Simulation summary

We ran HSE06-D3(BJ)//r²SCAN+rVV10 on the etch step (*O)2(*S)SiF + HF(g) + HF(g) → (*O)(*S)SiF2 + *OH + HF(g) (HF breaking the Si-O back bond, with a second HF as the proton's relay; S in place of one of the site's O neighbours) on α-cristobalite SiO2(101) with 4.9 single silanols per nm² (1.63 nm² cell) (remark: r2SCAN+rVV10 missed its lab check on barriers; a higher saddle may lie on the way) and found that its barrier height measured from the adsorbed state is 1.82 eV, its energy of the TS referenced to the separated reactants is 0.58 eV and its reverse barrier height referenced to the adsorbed products is 0.93 eV.
When the etch step (*Si)3SiF + H2O(g) → (*Si)2SiF(OH) + *SiH (H2O breaking the Si-Si back bond) on Si(111) with one H bonded to every outermost Si atom (periodic surface cell, 1.15 nm² in area) is calculated with ωB97M-V//r²SCAN+rVV10 with a CCSD(T) cluster correction (remark: r2SCAN+rVV10 missed its lab check on barriers), the barrier height measured from the adsorbed state is 1.93 eV, the energy of the TS referenced to the separated reactants is 1.73 eV and the reverse activation energy is 1.92 eV.